First-principles data

the product complex of the gas-phase silylation Co(tmeda)Cl2 + SiH4 → Co(tmeda)(SiH3)Cl + HCl (quartet; tmeda: tetramethylethylenediamine) was studied in ωB97X-D3(BJ), where its Co-Cl distance (bond that the reaction breaks) equals 3.75 Å, its Co-Cl Mayer bond order (bond that the reaction breaks) equals 0.05, its H-Si distance (bond that the reaction breaks) equals 4.10 Å, its H-Si Mayer bond order (bond that the reaction breaks) equals 0.00, its Co-Si distance (bond that the reaction forms) equals 2.40 Å and its Co-Si Mayer bond order (bond that the reaction forms) equals 0.92.
ring-closed CH2CH2CHCHCH adsorbed on the silicon-terminated (110) face of Mo3Si was studied in optB88-vdW//rev-vdW-DF2 (remark: the same calculation in rev-vdW-DF2 missed its lab check), where its formation energy (against CH4(g) and H2(g)) equals 4.29 eV.
the fluorine–iridium neutral-atom pair in isolation (lowest electronic state found) was studied in scalar-relativistic r2SCAN, where its highest occupied orbital energy (0.5 Å apart) equals -4.58 eV, its highest occupied orbital energy (0.6 Å apart) equals -5.33 eV, its highest occupied orbital energy (0.7 Å apart) equals -4.82 eV, its highest occupied orbital energy (0.8 Å apart) equals -4.47 eV, its highest occupied orbital energy (0.9 Å apart) equals -4.08 eV and its highest occupied orbital energy (1 Å apart) equals -3.86 eV.
a substrate-free HfO2 film with a thickness of 5 cation layers, cut parallel to the (101) plane of the polar Pca21 crystal (polar axis c, bare) was studied in r2SCAN+rVV10 (remark: not checked against measurements; it may have no barrier to the lower form; only metastable), where its mean bond length of O bound to 2 cations (at the polarization's positive face) equals 1.99 Å, its mean Bader charge of O bound to 2 cations (at the polarization's positive face) equals -1.26 e, its mean bond length of O bound to 3 cations (at the polarization's positive face) equals 2.14 Å and its mean Bader charge of O bound to 3 cations (at the polarization's positive face) equals -1.34 e.
Within detailed balance with unit sticking on optB88-vdW//rev-vdW-DF2, CH3CH2NHCH3 adsorbed on Ni/Si-terminated NiSi(111) (remark: the same calculation in rev-vdW-DF2 missed its lab check on binding energies) is found to have a log10 of the desorption rate constant in s⁻¹ (200 °C) of 1.3, a log10 of the desorption rate constant in s⁻¹ (300 °C) of 4.1 and a log10 of the desorption rate constant in s⁻¹ (400 °C) of 5.9.
Within DFT-LDA, Gd-doped wurtzite GaN with Gd on 16.7% of cation sites ((0001) film at -2% biaxial strain, one quasi-random Ga40Gd8N48 cell) (remark: not checked against measurements) is found to have a static permittivity perpendicular to c (at fixed strain) of 10.78 and a static permittivity along c (at fixed strain) of 12.31.
Within scalar-relativistic LDA, the silicon–tin neutral-atom pair in isolation (lowest electronic state found, relative to the separate atoms) (remark: not checked against measurements; the basis may hold a barely bound electron too tightly) is found to have an interaction energy (0.45 Å apart) of 1762.1 eV.
Within ωB97M-V//ωB97X-D3(BJ), gaseous IrMeCl3⁺ (singlet, cation of: trichloro(methyl)iridium) is found to have an electronic energy of the triplet relative to the singlet of 0.38 eV.
Within optB88-vdW//rev-vdW-DF2, the surface reaction RuCl(CO)(a) → RuCl(a) + CO(a) on Al-terminated RuAl(100) with I preadsorbed at 5.6 atoms nm⁻² (1.07 nm² cell) (remark: the same calculation in rev-vdW-DF2 missed its lab check on clean surfaces' barriers; the barrier may be too high, as the path starts above the reactants' lowest state; the saddle has no imaginary mode on a rigid slab; the surface itself rearranges) is found to have an activation barrier from the adsorbed reactant of 1.83 eV and an energy of the transition state less that on the clean surface, both relative to the gas of 0.97 eV.
Within HISS, one added water molecule (whole or as two hydroxyls) in amorphous In-Ga-Zn oxide (In:Ga:Zn = 1:1:4) (at a site beside a void where it rests at charge 0 as two hydroxyls, with O bonded to Zn at 2.06 Å, Zn at 2.14 Å, In at 2.20 Å, and O bonded to Zn at 2.06 Å, In at 2.20 Å) (remark: a learned potential made the glass; not checked against measurements, and a related check on crystals missed; one site in one model) is found to have an energy as two hydroxyls less that as the whole molecule of -2.10 eV.
An In atom (bonded to 5 O; 3.28 Å from the defect) at an O vacancy holding one H (charge -1; as H on metal; the missing O was bonded to 2 In and 1 Zn; nearest metals Zn at 1.7 Å, In at 1.7 Å, In at 2.3 Å, Zn at 3.2 Å and In at 3.3 Å) in underdense amorphous InGaZnO4 of density 5.53 g/cm³ was studied in DFT (r2SCAN) (remark: such values missed their lab check, which had only other elements; a learned potential made the glass; metals trap two of the electrons, and in HSE06 such forms are almost never as stable as charge +1), where its quadrupole coupling C_Q of ¹¹⁵In equals -402 MHz and its field-gradient asymmetry η equals 0.84.
MoF6 adsorbed on bare Pt(111) (coverage 0.94 per nm², intact) was studied in vdW-DF2 (remark: the same calculation in r2SCAN+rVV10 missed its lab check), where its adsorption energy (negative if bound) equals -0.56 eV.
Within DFT (r2SCAN), chromium on an aluminum site at an antiphase domain boundary lying on (110) in NiAl (space group Pm-3m, No. 221) (with a shift of 1/2[1-11], after sliding sideways from the ideal structure) is found to have a magnetic moment of Cr (on the site nearest the fault plane) of 3.04 μB and a magnetic moment of Cr (far from the fault) of 3.05 μB.
Within RPBE ΔSCF on r2SCAN+rVV10 geometries, a C atom (bonded to 3 H and N; one of 2 alike) of intact adsorbed 1,3-dimethylimidazol-2-ylidene on ruthenium (0001) bearing a complete H adlayer in the fcc positions (coverage 0.99 per nm²) (remark: its lab check passed, but had no case like this; at best metastable, as a reacted form is lower; the hole is probably overscreened in this small cell) is found to have a core-level C 1s binding energy (from the Fermi level, calibrated to one measured line) of 286.19 eV.
C on O's site next to C on Si's site in α-quartz SiO2 (space group P3221) (charge 0, C1 symmetry, local vibrational mode: the highest of 3, shared by the defect's C and C) was studied in RPBE at r2SCAN's lattice (remark: its lab check passed, but had no case like this), where its harmonic wavenumber equals 1568 cm-1.
Within harmonic transition-state theory on optB88-vdW//rev-vdW-DF2, the reaction AlI* → Al* + I* on Mo(321) (remark: the same calculation in rev-vdW-DF2 missed its lab check on barriers) is found to have a log10 of the forward rate constant in s⁻¹ (200 °C) of 11.6, a log10 of the forward rate constant in s⁻¹ (300 °C) of 11.7, a log10 of the forward rate constant in s⁻¹ (400 °C) of 11.8, a log10 of the backward rate constant in s⁻¹ (300 °C, per site at unit coverages) of 8.7 and a log10 of the reaction probability per collision from the gas (300 °C) of 0.0.